MgZn₄S₄Se (space group Imm2), (100)-oriented surface, 7.7 Å film by HSEsol => computed smallest direct gap 3.318 eV